Simulation summary

[rev-vdW-DF2] the reaction CH3CH2I* → CH3CHI* + H* on Rh(111) precovered with 9.9 CO per nm², 1.01 nm² cell (remark: this method missed its lab check on clean surfaces' barriers; the layer rearranges into a higher form than its reference, and a lower one may exist; an adsorbed state may be short-lived): transition-state energy relative to the separately adsorbed products = 0.50 eV